Q: What does r2SCAN+SOC give for PuPt<sub>3</sub> (Pm-3m, No. 221) (remark: doubtful)?
A: The density of states within about 0.2 eV of the Fermi level is 0.890 states/eV per atom and the largest spin moment on one atom is 4.296 μB.

Task: estimate the DFT-PBEsol result for La2Pd2Ag (Cmmm) (-2% biaxial strain in the (001) plane).
Answer: density of states within about 0.2 eV of the Fermi level 0.688 states/eV per atom, energy relative to the unstrained cell 7.397 meV/atom and mean in-plane stress, positive in tension -2.511 GPa

Q: What does rev-vdW-DF2 give for Ti<sub>2</sub>Cu<sub>2</sub>WRu<sub>3</sub> (P4mm, No. 99)?
A: The density of states within about 0.2 eV of the Fermi level is 0.673 states/eV per atom.

Q: What does DFT (LDA) give for Hf<sub>4</sub>AgIn<sub>3</sub> (I4/mmm, No. 139)?
A: The density of states within about 0.2 eV of the Fermi level is 0.784 states/eV per atom.

Q: What does MS1 give for A15 Nb<sub>3</sub>Al (Pm-3n, No. 223) (at 4.5 GPa)?
A: The density of states within about 0.2 eV of the Fermi level is 1.435 states/eV per atom.

Q: What does rVV10 give for SnTe<sub>3</sub> (P4/nmm, No. 129) (initial space group P21/m)?
A: The density of states within about 0.2 eV of the Fermi level is 0.508 states/eV per atom and the energy relative to the P4/nmm structure is 0.00 meV/atom.

Task: estimate the DFT (LDA) result for A15 Ti<sub>3</sub>Sb (-0.8% (001) biaxial strain).
Answer: density of states within about 0.2 eV of the Fermi level 1.726 states/eV per atom

Task: estimate the AM05 result for V<sub>2</sub>GaB (P6<sub>3</sub>/mmc, No. 194) (in the V<sub>2</sub>GaC lattice).
Answer: density of states within about 0.2 eV of the Fermi level 0.318 states/eV per atom

Q: What does DFT-PBEsol give for ZrCu<sub>2</sub>Sn (P6<sub>3</sub>/mmc, No. 194)?
A: The density of states within about 0.2 eV of the Fermi level is 0.255 states/eV per atom.

Task: estimate the SCAN+rVV10 result for Sr<sub>3</sub>Cd<sub>2</sub>O<sub>5</sub> (Immm, No. 71) (in the Sr<sub>3</sub>Cu<sub>2</sub>O<sub>5</sub> lattice).
Answer: density of states within about 0.2 eV of the Fermi level 0.144 states/eV per atom

Q: What does BLYP give for Ir<sub>5</sub>Ni (Amm2, No. 38) (at 2 GPa)?
A: The density of states within about 0.2 eV of the Fermi level is 1.349 states/eV per atom.

Task: estimate the DFT-r2SCAN result for Ce<sub>2</sub>CuO<sub>4</sub> (I4/mmm, No. 139).
Answer: density of states within about 0.2 eV of the Fermi level 0.516 states/eV per atom, spin polarisation near the Fermi level 86.69 % and largest spin moment on one atom 0.696 μB